Ag5 Sc1 (P4/mmm, #123)
functional: r²SCAN
density of states within about 0.2 eV of the Fermi level: 0.401 states/eV per atom